Simulation summary

[LDA] ordered Mg0.25Zn0.75Se (space group P-43m) (remark: without LO-TO splitting): highest Γ-point phonon frequency = 311 cm⁻¹
[HSE06] PrNiSi2 (space group Amm2): calculated band gap E_g = 0.00 eV
[GGA-PBEsol] Be3Zn3S2Se4 (space group Cm): incompressibility = 75 GPa
[GGA-PBEsol] Zr3SSeTe4 (space group P3m1), +1% biaxial strain in the (0001) plane: mean density of states in a window of roughly ±0.2 eV centred on E_F = 0.185 states/eV per atom
[GGA-PBEsol] InWN3 (space group P21/m): direction-averaged hole mass m_h (harmonic mean) = 1.860 m_e, arithmetic mean of the Voigt and Reuss shear moduli = 38.29 GPa, Young's modulus (Voigt–Reuss–Hill average) = 101.0 GPa, ν (Hill average) = 0.319, longitudinal sound velocity v_l (polycrystalline) = 4.405 km/s
[HSE06] HfZnGa2 (space group P4/mmm): lowest zone-center optical phonon frequency (negative if imaginary) = 120.5 cm⁻¹
[r²SCAN] Ag2HgSiSe3Te (space group Cm), +1.5% biaxial strain in the (001) plane: unit cell dimension a = 8.661 angstrom, b lattice parameter = 8.500 angstrom, lattice parameter c = 7.294 angstrom, mass per unit volume = 6.133 g/cm³, average nearest-neighbor distance ⟨d_NN⟩ = 2.468 angstrom, distance from selenium to the closest atom in its first coordination shell = 2.291 angstrom
[GGA-PBEsol] Mg2CdZnSe4 (space group Cm), +0.8% biaxial strain in the (001) plane (remark: without LO-TO splitting): highest Γ-point phonon frequency = 290 cm⁻¹
[MACE-MPA-0 (machine-learned potential)] Zr4AgZn (space group P4/mmm): lowest zone-center optical phonon frequency (negative if imaginary) = 74.14 cm⁻¹
[BEEF-vdW] Ti2Pd2Zn2InAl (space group P-4m2): formation energy from the elements = -0.39 eV per atom
[r²SCAN] Hf2Nb2CN3 (space group P4mm): formation energy from the elements = -1.41 eV per atom
[HSE06] SrMg2As2O8 (space group R-3): calculated minimum vertical band gap = 5.605 eV, direction-averaged hole mass m_h (harmonic mean) = 2.937 m_e